Computed values

amorphous HfO2 with 6.7 OH per nm², surface O atom (bonded to 2 H and Hf; donating an H bond to O; 1.1 Å below the adsorbate-free surface's top heavy atom) beside reacted SiH3Cl (split into SiH3 (on O) and Cl (on Hf)), coverage 0.84 per nm² / r2SCAN on r2SCAN+rVV10 geometries (remark: one small patch, and a learned potential made the glass; other products may be lower) / initial-state Bader charge of O (no core hole) -1.31 e / net Bader charge of the core-ionized oxygen atom, core-hole charge included -0.78 e
amorphous SiO2 with 2.1 OSiMe3 and 2.1 OH per nm², recoil ejection of Si(OH)2 from the surface, kick along the outward normal to the group Si(OH)2 as a whole, which has 2 Si-O bonds to the surface and whose Si lies 4.83 Å below the highest atom, 1.45 nm² cell at 0 K, one trajectory after a recoil of 17.43 eV / r2SCAN molecular dynamics (remark: may be off, as the trajectory didn't conserve energy well; a learned potential made the glass) / potential energy gained by the system at time 340.7 fs 12.64 eV / potential energy gained by the system at time 395.72 fs 12.94 eV / potential energy gained by the system at time 454.26 fs 12.22 eV / potential energy gained by the system at time 501.87 fs 12.37 eV